{"compound": "LaCo2B2", "space_group": "I4/mmm", "method": "RPA@r2SCAN", "formation enthalpy [eV atom⁻¹]": -0.38}
{"compound": "TaPtGe", "space_group": "P21/m", "method": "r2SCAN+SOC", "formation enthalpy [eV atom⁻¹]": -0.36}
{"compound": "Mn₃Pt₇", "space_group": "C2/m", "system": "spins ferromagnetic", "method": "BEEF-vdW", "remark": "doubtful: it includes the strain energy of another functional's geometry", "formation enthalpy [eV atom⁻¹]": -0.35}
{"compound": "Hf₃Co₈Au", "space_group": "R3m", "method": "GGA-PBEsol", "formation enthalpy [eV atom⁻¹]": -0.35}
{"compound": "Al₇P₂As₃Sb₂", "space_group": "Cm", "method": "vdW-DF2", "remark": "doubtful: it includes the strain energy of another functional's geometry", "formation enthalpy [eV atom⁻¹]": -0.56}
{"compound": "Zr₆In₂N", "space_group": "P4/mmm", "method": "PET-OMat-S (machine-learned potential)", "formation enthalpy [eV atom⁻¹]": -0.62}
{"compound": "WNi₈", "space_group": "I4/mmm", "method": "PET-OMat-S (machine-learned potential)", "formation enthalpy [eV atom⁻¹]": -0.07}
{"compound": "CoNiAl4O8", "space_group": "F-43m", "method": "r²SCAN", "remark": "not the ground state", "formation enthalpy [eV atom⁻¹]": -2.64}
{"compound": "Y2Mn3NiSi4", "space_group": "P-4m2", "method": "GGA-PBEsol", "formation enthalpy [eV atom⁻¹]": -0.73}
{"compound": "Ca₃HgO", "space_group": "Pm3̄m", "method": "GGA-PBEsol", "formation enthalpy [eV atom⁻¹]": -1.46}
{"compound": "KNaBeGeBr6", "space_group": "R3", "method": "HSE", "formation enthalpy [eV atom⁻¹]": -1.27}
{"compound": "CaVNO₂", "space_group": "I4/mcm", "method": "r²SCAN", "formation enthalpy [eV atom⁻¹]": -2.28}
{"compound": "FeIrZn₄", "space_group": "C2/m", "method": "PET-OMat-S (machine-learned potential)", "formation enthalpy [eV atom⁻¹]": -0.08}
{"compound": "Na₂FeSnSe₄", "space_group": "I4̄", "method": "MACE-MPA-0 (machine-learned potential)", "remark": "not the ground state", "formation enthalpy [eV atom⁻¹]": -0.61}
{"compound": "Cd₃SbBr₃", "space_group": "Pm", "method": "GGA-PBEsol", "formation enthalpy [eV atom⁻¹]": -0.59}
{"compound": "Ba₂RhPdSn₄", "space_group": "Amm2", "method": "BEEF-vdW", "formation enthalpy [eV atom⁻¹]": -0.66}